Task: estimate the DD-PBE0 on HSE06 geometries result for the v$_\text{N}$-H$_\text{i}$ complex in BN [No. 216] (charge +1, spin 1/2, about C3v symmetry, nucleus: N with 4 B at 1.49 to 1.58 Å, 2.98 Å from the atom with the most spin, mean of 3 alike).
Answer: ¹⁴N Fermi contact hyperfine constant 2.32 MHz, nitrogen-14 anisotropic hyperfine parameter (A∥ − a)/2 1.23 MHz, ¹⁴N nuclear quadrupole coupling constant -0.33 MHz and Voronoi spin population of the atom 0.022 electrons

Task: estimate the r2SCAN on HSE06 geometries result for a Tc$_\text{Si}$ center in β-Si$_3$N$_4$ (charge +1, spin 1, about Cs symmetry, nucleus: N with 2 Si at 1.76 Å and 1 Tc at 1.92 Å, 1.92 Å from the atom with the most spin) (remark: in a test radical the isotropic part was over 25% off the all-electron value).
Answer: ¹⁴N Fermi contact hyperfine constant 1.87 MHz and nitrogen-14 anisotropic hyperfine parameter (A∥ − a)/2 2.83 MHz

Q: What does r2SCAN on HSE06 geometries give for the Si$_\text{Al}$-v$_\text{N}$ complex in 2H-AlN (charge -3, spin 1/2, about Cs symmetry, nucleus: N with 4 Al at 1.80 to 2.17 Å, 2.97 Å from the atom with the most spin) (remark: in a test radical the isotropic part was over 25% off the all-electron value)?
A: The ¹⁴N Fermi contact hyperfine constant is 7.86 MHz and the nitrogen-14 anisotropic hyperfine parameter (A∥ − a)/2 is 1.53 MHz.

Task: estimate the HSE06 hybrid DFT result for the N$_\text{O}$-F$_\text{i}$ complex in monoclinic ZrO$_2$ (charge -1, spin 1/2, on the O site with 3 Zr at a mean 2.09 Å, about C1 symmetry, nucleus: N with 3 Zr at 2.12 to 2.18 Å and 1 F at 2.16 Å, part of the defect and with the most spin) (remark: this charge is never the stable one).
Answer: ¹⁴N Fermi contact hyperfine constant 25.9 MHz, nitrogen-14 anisotropic hyperfine parameter (A∥ − a)/2 37.2 MHz, ¹⁴N nuclear quadrupole coupling constant 5.29 MHz, EFG asymmetry parameter η 0.06, Voronoi spin population of the atom 0.801 electrons and s-orbital spin population in the atom's PAW sphere 0.019 electrons

Q: What does PBEsol on HSE06 geometries give for the Mn$_\text{Ga}$-v$_\text{N}$ complex in wurtzite GaN (charge -1, spin 2, about C1 symmetry, nucleus: N with 4 Ga at 1.94 to 1.95 Å, 4.31 Å from the atom with the most spin) (remark: may be spin-contaminated)?
A: The ¹⁴N Fermi contact hyperfine constant is -2.16 MHz, the nitrogen-14 anisotropic hyperfine parameter (A∥ − a)/2 is -0.13 MHz, the ¹⁴N nuclear quadrupole coupling constant is 0.25 MHz and the Voronoi spin population of the atom is -0.019 electrons.

Q: What does HSE06 hybrid DFT give for the Al$_\text{Si}$-Al$_\text{Si}$ complex in sinoite (Si$_2$N$_2$O) (charge +1, spin 3/2, about C1 symmetry, nucleus: N with 2 Si at 1.77 Å and 1 Al at 1.90 Å, 2.88 Å from the atom with the most spin)?
A: The ¹⁴N Fermi contact hyperfine constant is 8.18 MHz, the nitrogen-14 anisotropic hyperfine parameter (A∥ − a)/2 is 12.2 MHz, the ¹⁴N nuclear quadrupole coupling constant is 4.63 MHz, the EFG asymmetry parameter η is 0.39, the Voronoi spin population of the atom is 0.777 electrons and the s-orbital spin population in the atom's PAW sphere is 0.018 electrons.

Q: What does PBEsol on HSE06 geometries give for Cl on C's site next to N on C's site in 4H-SiC [P63mc] (4H polytype, charge -1, spin 1/2, on the hexagonal site of C and the hexagonal site of C, about C1 symmetry, nucleus: N with 3 Si at 1.75 to 1.78 Å, part of the defect, 3.54 Å from the atom with the most spin)?
A: The ¹⁴N Fermi contact hyperfine constant is 1.57 MHz, the nitrogen-14 anisotropic hyperfine parameter (A∥ − a)/2 is 0.09 MHz, the ¹⁴N nuclear quadrupole coupling constant is -1.91 MHz and the Voronoi spin population of the atom is 0.003 electrons.

Task: estimate the DD-PBE0 on HSE06 geometries result for Mg on Al's site next to N on O's site in θ-Al2O3 [C2/m] (charge +1, spin 1/2, on the O site with 3 Al at a mean 1.83 Å and the Al site with 6 O at a mean 1.93 Å, about C1 symmetry, nucleus: N with 1 O at 1.38 Å and 2 Al at 1.91 to 2.10 Å, part of the defect and with the most spin).
Answer: ¹⁴N Fermi contact hyperfine constant 34.1 MHz, nitrogen-14 anisotropic hyperfine parameter (A∥ − a)/2 38.6 MHz, ¹⁴N nuclear quadrupole coupling constant -6.96 MHz and Voronoi spin population of the atom 0.734 electrons